| Compound | Symmetry | Functional | E_form [eV per atom] |
|---|---|---|---|
| Cu6 Fe2 S12 Si3 Zn1 | I-4, #82 | r2SCAN meta-GGA | -0.6 |
| B3 Ni5 | I4/mcm, #140 | r2SCAN meta-GGA | -0.2 |
| Ba1 Na2 O6 Si2 | P2_1, #4 | r2SCAN meta-GGA | -2.9 |
| mu-Nb6Co7 | R-3m | r2SCAN+rVV10 | -0.1 |
| Au2 Ca1 Zn3 | P6/mmm, #191 | r2SCAN meta-GGA | -0.5 |
| AgIn5Se8 | P-42m | r2SCAN+rVV10 | -0.6 |
| Cr4 Fe1 Zr9 | P6_3/mmc, #194 | r2SCAN meta-GGA | 0.1 |
| Mg3 Os1 Sc2 | P4/mmm, #123 | r2SCAN meta-GGA | -0.3 |